DFT results

β-Ga₂O₃ (space group No. 12), complex formed by Cl substituting for O and Li substituting for Ga, charge 0, spin 1/2, on the Ga site with 4 O at a mean 1.84 Å and the O site with 3 Ga at a mean 1.91 Å, about C1 symmetry, nucleus: O with 3 Ga at 1.86 to 2.02 Å, 2.45 Å from the atom with the most spin
functional: PBEsol on HSE06 geometries
a_iso(¹⁷O): -27.2 MHz
electron–nuclear dipolar coupling constant T for ¹⁷O (A∥ = A_iso + 2T): -32.5 MHz
oxygen-17 quadrupole coupling constant (QCC): 2.17 MHz
Voronoi atomic spin population ρ: 0.202 electrons

β-SiC, complex formed by antisite C on the Si sublattice and O substituting for C, 3C polytype, charge +1, spin 1/2, about C3v symmetry, nucleus: O with 3 Si at 1.84 Å, part of the defect, 2.77 Å from the atom with the most spin
functional: r2SCAN on HSE06 geometries
remark: in a test radical the isotropic part was over 25% off the all-electron value
a_iso(¹⁷O): -45.7 MHz
electron–nuclear dipolar coupling constant T for ¹⁷O (A∥ = A_iso + 2T): -1.00 MHz

monoclinic ZrO₂, Mo substituting for Zr, charge -1, spin 3/2, about C1 symmetry, nucleus: O with 3 Zr at 2.13 to 2.26 Å and 1 Mo at 2.22 Å, 2.22 Å from the atom with the most spin
functional: PBEsol on HSE06 geometries
a_iso(¹⁷O): -3.28 MHz
electron–nuclear dipolar coupling constant T for ¹⁷O (A∥ = A_iso + 2T): 1.38 MHz
oxygen-17 quadrupole coupling constant (QCC): -1.04 MHz
Voronoi atomic spin population ρ: 0.069 electrons

MgO, complex formed by B substituting for Mg and N substituting for O, charge -1, spin 1/2, about Cs symmetry, nucleus: O with 5 Mg at 1.97 to 2.05 Å, 2.89 Å from the atom with the most spin
functional: r2SCAN on HSE06 geometries
remark: this charge is never the stable one; in a test radical the isotropic part was over 25% off the all-electron value
a_iso(¹⁷O): -37.3 MHz
electron–nuclear dipolar coupling constant T for ¹⁷O (A∥ = A_iso + 2T): -4.58 MHz

hafnon (HfSiO₄), complex formed by La substituting for Hf and Y substituting for Hf, charge 0, spin 1, about C1 symmetry, nucleus: O with 1 Si at 1.65 Å and 1 Hf at 2.09 Å, with the most spin
functional: r2SCAN on HSE06 geometries
remark: the defect's images may have set the spin's place; in a test radical the isotropic part was over 25% off the all-electron value
a_iso(¹⁷O): -38.8 MHz
electron–nuclear dipolar coupling constant T for ¹⁷O (A∥ = A_iso + 2T): -40.7 MHz

InGaZnO4 (space group P2/m), Li on Zn's site next to interstitial F, Ga and Zn ordered in rows, charge -1, spin 1/2, about C1 symmetry, nucleus: O with 1 Ga at 1.86 Å and 2 Zn at 1.98 to 2.03 Å, 2.31 Å from the atom with the most spin
functional: PBEsol on HSE06 geometries
a_iso(¹⁷O): -41.7 MHz
electron–nuclear dipolar coupling constant T for ¹⁷O (A∥ = A_iso + 2T): -38.4 MHz
oxygen-17 quadrupole coupling constant (QCC): 3.73 MHz
Voronoi atomic spin population ρ: 0.239 electrons

alpha-Al₂O₃ (space group No. 167), interstitial Ru, charge +3, spin 1/2, about C1 symmetry, nucleus: O with 3 Al at 1.86 to 2.08 Å and 1 Ru at 1.93 Å, 1.93 Å from the atom with the most spin
functional: PBEsol on HSE06 geometries
a_iso(¹⁷O): -0.66 MHz
electron–nuclear dipolar coupling constant T for ¹⁷O (A∥ = A_iso + 2T): -8.16 MHz
oxygen-17 quadrupole coupling constant (QCC): 4.11 MHz
Voronoi atomic spin population ρ: 0.049 electrons

rutile TiO2 (space group P42/mnm), Os on Ti's site, charge +2, spin 1, about C2h symmetry, nucleus: O with 1 Os at 1.87 Å and 2 Ti at 2.09 to 2.10 Å, 1.87 Å from the atom with the most spin, mean of 2 alike
functional: PBEsol on HSE06 geometries
a_iso(¹⁷O): -0.09 MHz
electron–nuclear dipolar coupling constant T for ¹⁷O (A∥ = A_iso + 2T): -7.55 MHz
oxygen-17 quadrupole coupling constant (QCC): -1.28 MHz
Voronoi atomic spin population ρ: 0.099 electrons

baddeleyite-type HfO₂, complex formed by C substituting for O and Nb substituting for Hf, charge +2, spin 1/2, on the O site with 3 Hf at a mean 2.08 Å, about C1 symmetry, nucleus: O with 1 C at 1.40 Å, 1 Nb at 2.19 Å and 2 Hf at 2.23 to 2.24 Å, 1.4 Å from the atom with the most spin
functional: HSE06 hybrid DFT
a_iso(¹⁷O): -10.3 MHz
electron–nuclear dipolar coupling constant T for ¹⁷O (A∥ = A_iso + 2T): -12.6 MHz
oxygen-17 quadrupole coupling constant (QCC): -6.56 MHz
asymmetry parameter η: 0.24
Voronoi atomic spin population ρ: 0.078 electrons
spin-up minus spin-down s occupation in the atom's PAW sphere: 0.001 electrons

sinoite (Si₂N₂O), Sc substituting for Si, charge 0, spin 1/2, about C1 symmetry, nucleus: O with 2 Si at 1.61 to 1.64 Å, 2.64 Å from the atom with the most spin
functional: DD-PBE0 on HSE06 geometries
a_iso(¹⁷O): -14.3 MHz
electron–nuclear dipolar coupling constant T for ¹⁷O (A∥ = A_iso + 2T): -4.38 MHz
oxygen-17 quadrupole coupling constant (QCC): -5.29 MHz
Voronoi atomic spin population ρ: 0.023 electrons

cassiterite (SnO₂), Pd substituting for Sn, charge +1, spin 1/2, about C2v symmetry, nucleus: O with 1 Pd at 1.95 Å and 2 Sn at 2.10 Å, 3.9 Å from the atom with the most spin
functional: r2SCAN on HSE06 geometries
remark: in a test radical the isotropic part was over 25% off the all-electron value
a_iso(¹⁷O): -14.2 MHz
electron–nuclear dipolar coupling constant T for ¹⁷O (A∥ = A_iso + 2T): -22.5 MHz

α-quartz GeO₂ (space group No. 152), complex formed by Hf substituting for Ge and Si substituting for Ge, charge +1, spin 1/2, about C1 symmetry, nucleus: O with 1 Si at 1.60 Å and 1 Ge at 1.76 Å, 2.53 Å from the atom with the most spin
functional: DD-PBE0 on HSE06 geometries
remark: HSE06, which gave the structure, may spread the hole too far
a_iso(¹⁷O): -6.05 MHz
electron–nuclear dipolar coupling constant T for ¹⁷O (A∥ = A_iso + 2T): -19.5 MHz
oxygen-17 quadrupole coupling constant (QCC): -6.08 MHz
Voronoi atomic spin population ρ: 0.107 electrons

alpha-quartz SiO₂, Re substituting for Si, charge +2, spin 1/2, about C2 symmetry, nucleus: O with 2 Si at 1.58 to 1.63 Å, 4.08 Å from the atom with the most spin, mean of 2 alike
functional: r2SCAN on HSE06 geometries
remark: in a test radical the isotropic part was over 25% off the all-electron value
a_iso(¹⁷O): -0.94 MHz
electron–nuclear dipolar coupling constant T for ¹⁷O (A∥ = A_iso + 2T): -0.79 MHz

zircon (ZrSiO₄), complex formed by N substituting for O and an O vacancy defect, charge +2, spin 1/2, about Cs symmetry, nucleus: O with 1 Si at 1.63 Å and 2 Zr at 2.10 to 2.37 Å, 2.94 Å from the atom with the most spin, mean of 2 alike
functional: PBEsol on HSE06 geometries
a_iso(¹⁷O): -4.07 MHz
electron–nuclear dipolar coupling constant T for ¹⁷O (A∥ = A_iso + 2T): -3.25 MHz
oxygen-17 quadrupole coupling constant (QCC): -2.47 MHz
Voronoi atomic spin population ρ: 0.020 electrons

ZnO, complex formed by Ag substituting for Zn and an O vacancy defect, charge 0, spin 1/2, about Cs symmetry, nucleus: O with 4 Zn at 1.93 to 1.99 Å, 3.13 Å from the atom with the most spin
functional: r2SCAN on HSE06 geometries
remark: this charge is never the stable one; in a test radical the isotropic part was over 25% off the all-electron value
a_iso(¹⁷O): -15.0 MHz
electron–nuclear dipolar coupling constant T for ¹⁷O (A∥ = A_iso + 2T): -5.97 MHz

cubic Y2O3 (space group Ia-3), vacancy of O next to a vacancy of Y, charge 0, spin 1/2, on the Y site with 6 O at a mean 2.28 Å, about C1 symmetry, nucleus: O with 3 Y at 2.18 to 2.21 Å, 3.18 Å from the atom with the most spin
functional: DD-PBE0 on HSE06 geometries
remark: this charge is never the stable one
a_iso(¹⁷O): -4.35 MHz
electron–nuclear dipolar coupling constant T for ¹⁷O (A∥ = A_iso + 2T): -3.93 MHz
oxygen-17 quadrupole coupling constant (QCC): -0.75 MHz
Voronoi atomic spin population ρ: 0.021 electrons